DFT results

r2SCAN run on SrWMoO7 in #39 finished: crystal density = 4.57 g/cm3, ΔE vs. competing phases = 78 meV/atom, cohesive energy = 6.04 eV atom⁻¹
r²SCAN+rVV10 run on Rb2Tl7Cl9 in #38 finished: crystal density = 4.94 g/cm3, ΔE vs. competing phases = 87 meV/atom, cohesive energy = 3.03 eV atom⁻¹